Q: What does MS-PBEl give for CdGaBiTe [R3m, No. 160]?
A: The calculated band gap is 0.00 eV.

Task: estimate the HISS result for C18H8N4Te2 [C2/m, No. 12] (-1% biaxial strain in the (001) plane).
Answer: calculated band gap 0.00 eV

Q: What does r²SCAN+rVV10 give for V2Mn3CoSn2 [R3m]?
A: The calculated band gap is 0.00 eV.

Task: estimate the HSE result for C6H14F2N2O10Sn2 [P-1, No. 2] (at 1 GPa).
Answer: calculated band gap 3.89 eV

Task: estimate the GGA-PBEsol result for h-zirconium ruthenium phosphide [P-62m, No. 189] (+1% biaxial strain in the (11-20) plane, other dimensions held).
Answer: calculated band gap 0.00 eV
In experiments on unstrained ZrRuP (hexagonal ZrRuSi type (ordered Fe2P), P-62m), the band gap is 0 eV (a metal, no gap).

Task: estimate the DD-r²SCANH result for MgZn5S4Se2 [P3m1, No. 156].
Answer: calculated band gap 3.17 eV

Q: What does PBEsol+D3 give for elemental selenium [R-3m, No. 166]?
A: The calculated band gap is 0.00 eV.
When Se (hexagonal tellurium structure) is measured, the band gap is 1.8 eV (298 K).

Q: What does evGW0@PBEsol give for C20H17ClN2O4 [P1, No. 1]?
A: The calculated band gap is 5.75 eV.